Computed values

Crystal & Symmetry & Case & Method & Remark & Result \\
\hline
Ir3CuAl4 & P4/mmm & (110) surface, 4.2 Å film & DFT (r2SCAN) & doubtful & density of states within about 0.2 eV of the Fermi energy 0.495 states/eV per atom \\
MoPd5 & P-62m & (10-10) surface, 4.1 Å film & EAM (force field) & - & specific surface energy 1.66 J/m² \\